Computed values

Compound & Symmetry & Method & Remark & Result \\
\hline
MgIn2(BO3)2 & P-1 & r2SCAN meta-GGA & - & high-frequency edge of the phonon DOS 1415 cm⁻¹; frequency of the uppermost LO branch as q → 0 1415 cm⁻¹; average phonon frequency ⟨ω⟩ 476 cm⁻¹; Debye temp. (from avg. phonon frequency) 914 K; maximum phonon gap 184 cm⁻¹; zero-point vibrational energy (ZPVE) 88.6 meV atom⁻¹ \\
EuCuP & P63/mmc & r2SCAN meta-GGA & - & high-frequency edge of the phonon DOS 337 cm⁻¹; average phonon frequency ⟨ω⟩ 165 cm⁻¹; Debye temp. (from avg. phonon frequency) 316 K; maximum phonon gap 91 cm⁻¹; zero-point vibrational energy (ZPVE) 30.7 meV atom⁻¹; specific heat at constant volume at 298 K 0.285 J g⁻¹ K⁻¹ \\
monoclinic GeSe$_2$F$_5$ & C2/m & r²SCAN+rVV10 & has imaginary modes; may be too low, without LO-TO splitting & high-frequency edge of the phonon DOS 714 cm⁻¹ \\
monoclinic CuCaAs$_2$O$_7$ & P2$_1$/c & r2SCAN meta-GGA & - & high-frequency edge of the phonon DOS 938 cm⁻¹; average phonon frequency ⟨ω⟩ 390 cm⁻¹; Debye temp. (from avg. phonon frequency) 747 K; maximum phonon gap 196 cm⁻¹; zero-point vibrational energy (ZPVE) 72.5 meV atom⁻¹; specific heat at constant volume at 298 K 0.552 J g⁻¹ K⁻¹ \\
monoclinic Al$_2$Ca$_3$As$_4$ & C2/c & r2SCAN meta-GGA & - & high-frequency edge of the phonon DOS 376 cm⁻¹; average phonon frequency ⟨ω⟩ 184 cm⁻¹; Debye temp. (from avg. phonon frequency) 353 K; maximum phonon gap 34 cm⁻¹; zero-point vibrational energy (ZPVE) 34.3 meV atom⁻¹; specific heat at constant volume at 298 K 0.438 J g⁻¹ K⁻¹ \\
NdSbTe & P4/nmm & r²SCAN+rVV10 & has imaginary modes; may be too low, without LO-TO splitting & high-frequency edge of the phonon DOS 147 cm⁻¹ \\
monoclinic WDyO$_4$Cl & C2/m & r2SCAN meta-GGA & - & high-frequency edge of the phonon DOS 1013 cm⁻¹; frequency of the uppermost LO branch as q → 0 1008 cm⁻¹; average phonon frequency ⟨ω⟩ 330 cm⁻¹; Debye temp. (from avg. phonon frequency) 634 K; maximum phonon gap 378 cm⁻¹; zero-point vibrational energy (ZPVE) 61.4 meV atom⁻¹ \\
La2Rh3Sn5 & Ibam & r2SCAN meta-GGA & - & high-frequency edge of the phonon DOS 227 cm⁻¹; average phonon frequency ⟨ω⟩ 125 cm⁻¹; Debye temp. (from avg. phonon frequency) 239 K; maximum phonon gap 17 cm⁻¹; zero-point vibrational energy (ZPVE) 23.2 meV atom⁻¹; specific heat at constant volume at 298 K 0.204 J g⁻¹ K⁻¹ \\
tetragonal VHfGe & I4/mmm & r2SCAN meta-GGA & - & high-frequency edge of the phonon DOS 307 cm⁻¹; average phonon frequency ⟨ω⟩ 189 cm⁻¹; Debye temp. (from avg. phonon frequency) 362 K; maximum phonon gap 0 cm⁻¹; zero-point vibrational energy (ZPVE) 35.1 meV atom⁻¹; specific heat at constant volume at 298 K 0.230 J g⁻¹ K⁻¹ \\
tetragonal Al$_2$Zn$_2$Pr & I4/mmm & r2SCAN meta-GGA & - & high-frequency edge of the phonon DOS 291 cm⁻¹; average phonon frequency ⟨ω⟩ 178 cm⁻¹; Debye temp. (from avg. phonon frequency) 342 K; maximum phonon gap 6 cm⁻¹; zero-point vibrational energy (ZPVE) 33.2 meV atom⁻¹; specific heat at constant volume at 298 K 0.357 J g⁻¹ K⁻¹ \\
monoclinic Al$_2$Cu$_2$Te$_3$S & C2 & r²SCAN+rVV10 & - & high-frequency edge of the phonon DOS 420 cm⁻¹; frequency of the uppermost LO branch as q → 0 420 cm⁻¹; average phonon frequency ⟨ω⟩ 181 cm⁻¹; Debye temp. (from avg. phonon frequency) 347 K; maximum phonon gap 35 cm⁻¹; zero-point vibrational energy (ZPVE) 33.6 meV atom⁻¹ \\
orthorhombic Pb$_2$Cu$_3$O$_{14}$N$_2$Se$_2$ & Cmc2$_1$ & r²SCAN+rVV10 & - & high-frequency edge of the phonon DOS 1409 cm⁻¹; frequency of the uppermost LO branch as q → 0 1405 cm⁻¹; average phonon frequency ⟨ω⟩ 409 cm⁻¹; Debye temp. (from avg. phonon frequency) 785 K; maximum phonon gap 270 cm⁻¹; zero-point vibrational energy (ZPVE) 76.1 meV atom⁻¹ \\
tetragonal K$_3$Ta(O$_2$)$_4$ (potassium tetraperoxotantalate) & I$\bar{4}$2m & r2SCAN meta-GGA & - & high-frequency edge of the phonon DOS 901 cm⁻¹; average phonon frequency ⟨ω⟩ 320 cm⁻¹; Debye temp. (from avg. phonon frequency) 614 K; maximum phonon gap 296 cm⁻¹; zero-point vibrational energy (ZPVE) 59.5 meV atom⁻¹; specific heat at constant volume at 298 K 0.557 J g⁻¹ K⁻¹ \\
orthorhombic In$_2$S$_3$ (indium sulfide) & Cmc2$_1$ & r²SCAN+rVV10 & - & high-frequency edge of the phonon DOS 381 cm⁻¹; frequency of the uppermost LO branch as q → 0 381 cm⁻¹; average phonon frequency ⟨ω⟩ 193 cm⁻¹; Debye temp. (from avg. phonon frequency) 371 K; maximum phonon gap 12 cm⁻¹; zero-point vibrational energy (ZPVE) 36.0 meV atom⁻¹ \\
monoclinic wolframite-type copper tungstate & P2/c & r2SCAN meta-GGA & - & high-frequency edge of the phonon DOS 935 cm⁻¹; frequency of the uppermost LO branch as q → 0 935 cm⁻¹; average phonon frequency ⟨ω⟩ 383 cm⁻¹; Debye temp. (from avg. phonon frequency) 734 K; maximum phonon gap 46 cm⁻¹; zero-point vibrational energy (ZPVE) 71.2 meV atom⁻¹ \\
tetragonal MnBaAsF & P4/nmm & r2SCAN meta-GGA & - & high-frequency edge of the phonon DOS 348 cm⁻¹; frequency of the uppermost LO branch as q → 0 343 cm⁻¹; average phonon frequency ⟨ω⟩ 160 cm⁻¹; Debye temp. (from avg. phonon frequency) 308 K; maximum phonon gap 0 cm⁻¹; zero-point vibrational energy (ZPVE) 29.8 meV atom⁻¹ \\
Th(HSO4)2(SO4) & P-1, #2 & r2SCAN meta-GGA & - & high-frequency edge of the phonon DOS 3561 cm⁻¹; frequency of the uppermost LO branch as q → 0 3561 cm⁻¹; average phonon frequency ⟨ω⟩ 634 cm⁻¹; Debye temp. (from avg. phonon frequency) 1216 K; maximum phonon gap 1208 cm⁻¹; zero-point vibrational energy (ZPVE) 117.9 meV atom⁻¹ \\
orthorhombic SnCa$_2$Te$_3$ & Immm & r²SCAN+rVV10 & - & high-frequency edge of the phonon DOS 208 cm⁻¹; frequency of the uppermost LO branch as q → 0 208 cm⁻¹; average phonon frequency ⟨ω⟩ 108 cm⁻¹; Debye temp. (from avg. phonon frequency) 208 K; maximum phonon gap 24 cm⁻¹; zero-point vibrational energy (ZPVE) 20.1 meV atom⁻¹ \\
orthorhombic BaO$_6$ & Pbca & r2SCAN meta-GGA & has imaginary modes; may be too low, without LO-TO splitting & high-frequency edge of the phonon DOS 1394 cm⁻¹ \\
rhombohedral Pu$_3$BiNa$_4$S$_8$ & R$\bar{3}$m & r2SCAN meta-GGA & - & high-frequency edge of the phonon DOS 280 cm⁻¹; frequency of the uppermost LO branch as q → 0 280 cm⁻¹; average phonon frequency ⟨ω⟩ 159 cm⁻¹; Debye temp. (from avg. phonon frequency) 304 K; maximum phonon gap 0 cm⁻¹; zero-point vibrational energy (ZPVE) 29.5 meV atom⁻¹ \\
NaGaTe2 & I4/mcm, #140 & r²SCAN+rVV10 & - & high-frequency edge of the phonon DOS 240 cm⁻¹; average phonon frequency ⟨ω⟩ 113 cm⁻¹; Debye temp. (from avg. phonon frequency) 216 K; maximum phonon gap 9 cm⁻¹; zero-point vibrational energy (ZPVE) 20.9 meV atom⁻¹; specific heat at constant volume at 298 K 0.278 J g⁻¹ K⁻¹ \\
K2PrBr5 & Pnma & r²SCAN+rVV10 & - & high-frequency edge of the phonon DOS 191 cm⁻¹; frequency of the uppermost LO branch as q → 0 191 cm⁻¹; average phonon frequency ⟨ω⟩ 100 cm⁻¹; Debye temp. (from avg. phonon frequency) 193 K; maximum phonon gap 0 cm⁻¹; zero-point vibrational energy (ZPVE) 18.7 meV atom⁻¹ \\
rhombohedral HgMgTe$_2$ & R3m & r²SCAN+rVV10 & - & high-frequency edge of the phonon DOS 271 cm⁻¹; frequency of the uppermost LO branch as q → 0 271 cm⁻¹; average phonon frequency ⟨ω⟩ 122 cm⁻¹; Debye temp. (from avg. phonon frequency) 234 K; maximum phonon gap 92 cm⁻¹; zero-point vibrational energy (ZPVE) 22.6 meV atom⁻¹ \\
tetragonal PbO$_2$ (lead dioxide) & I4$_1$/amd & r2SCAN meta-GGA & may be too low, without LO-TO splitting & high-frequency edge of the phonon DOS 646 cm⁻¹ \\